Computed values

According to r2SCAN, Ba8Ga2Sn [C2/m] has a J_s of 0.047 T and a P(E_F) of 80 %.